Simulation summary

With rev-vdW-DF2, we obtain for the (010) surface plane of ordered AlP0.75As0.25 (Cm, #8) (5.9 Å film) (remark: doubtful: it includes the strain energy of another functional's geometry) an E_surf of 1.09 J/m2. Calculations on the (110) surface plane of beta-GaN (6.3 Å film) with DFT (LDA) yield an E_surf of 2.15 J/m2. With PW91, we obtain for the (110) surface plane of ordered AlP0.5As0.5 (Pmn2_1, #31) (3.4 Å film) (remark: doubtful: it includes the strain energy of another functional's geometry) an E_surf of 0.57 J/m2. Calculations on the (001) surface plane of cubic NSc (13.5 Å film) with LAK (remark: doubtful: it includes the strain energy of another functional's geometry) yield an E_surf of 1.29 J/m2.